Computed values

face-centered cubic gold (111) on layered hexagonal MgMoN2 (0001) by r2SCAN+rVV10 => minimum interfacial distance 2.78 Å, dipole potential step across the interface 1.74 eV
YHfZr7Al3 (Amm2) by DFT (r2SCAN) => magnetization M 0.00 μ_B/atom
tellurium(VI) oxide (P6322) by hybrid DFT (HSE06) (remark: or more) => minimum vertical separation between the two lowest conduction bands near the CBM (HSE06) 3 eV, min[E_CB2(k) − E_CB1(k)] for k near the CBM (HSE06, up to 5 eV) 5.00 eV
In0.5Ga0.5As0.0625Sb0.9375/Al0.875In0.125Sb heterostructure grown on Al0.875In0.125Sb(001) by HSE06 with spin–orbit coupling => band offset CBM(In0.125Al0.875Sb) − CBM(In0.5Ga0.5As0.0625Sb0.9375) 0.819 eV, band offset VBM(In0.5Ga0.5As0.0625Sb0.9375) − VBM(In0.125Al0.875Sb) 0.430 eV, calculated band gap of In0.5Ga0.5As0.0625Sb0.9375 0.239 eV, calculated band gap of Al0.875In0.125Sb 1.49 eV
ruthenium (0001)/thortveitite-type yttrium disilicate (110) stack by r2SCAN+rVV10 (remark: this method failed a lab check: a work of adhesion's change between two substrates) => separation work 1.22 J m-2, W_ad (capped at 2γ_metal) 1.22 J m-2, θ_c 129 °
PbTi0.5Zr0.5O3/strontium stannate heterostructure grown on Sr0.5Pb0.5HfO3(001) by a dielectric-dependent hybrid with spin–orbit coupling (remark: this method failed a lab check: barrier for electrons) => band offset CBM(SrSnO3) − CBM(PbZr0.5Ti0.5O3) -0.517 eV
trigonal zirconium disulfide (0001)/hexagonal magnesium telluride (10-10) stack by r2SCAN+rVV10 with HSE06 band edges => band offset VBM(ZrS2) − VBM(MgTe) -0.763 eV, band offset CBM(ZrS2) − CBM(MgTe) -2.20 eV
cubic strontium titanate (100)/tetragonal strontium orthotitanate (001) stack, fit 2 by r2SCAN+rVV10 with HSE06 band edges => band offset VBM(SrTiO3) − VBM(Sr2TiO4) 0.238 eV, band offset CBM(SrTiO3) − CBM(Sr2TiO4) 0.0386 eV
ordered Hf1.5Zr1.5Os(110) (P4/mmm) by DFT (r2SCAN) => γ_surf 1.97 J m-2
cubic sodium chloride (100)/cubic manganese selenide (100) stack by r2SCAN+rVV10 with HSE06 band edges => band offset VBM(NaCl) − VBM(MnSe) -3.87 eV, band offset CBM(NaCl) − CBM(MnSe) 0.623 eV
monoclinic indium orthovanadate (C2/m) by DFT (r2SCAN) => crystal density 4.60 g/cm³, ΔE vs. competing phases 24 meV/atom, cohesive energy of the solid 5.33 eV/atom; vs measured: InVO4 (phase not stated): density = 4.61 g/cm³ (crystalline phase)
Hf2LiRh (Fm-3m) by DFT-PBEsol => magnetization M 0.00 μ_B/atom
CSiTi2 (R-3m) by DFT (r2SCAN) => first-step magnesium uptake by weight of starting material 5.1 %
cubic potassium chloride (100)/tetragonal palladium sulfide (001) stack by r2SCAN+rVV10 with HSE06 band edges => band offset VBM(KCl) − VBM(PdS) -2.37 eV, band offset CBM(KCl) − CBM(PdS) 3.35 eV
orthorhombic calcium stannate (010)/cubic calcium sulfide (100) stack by r2SCAN+rVV10 with HSE06 band edges => band offset VBM(CaSnO3) − VBM(CaS) -1.61 eV, band offset CBM(CaSnO3) − CBM(CaS) -0.793 eV
P63/mmc WS2(0001) on P-3m1 MgO2H2(0001) by r2SCAN+rVV10 => ideal work of separation (W_sep) 0.318 J m-2, minimum interfacial distance 2.77 Å, dipole potential step across the interface 0.365 eV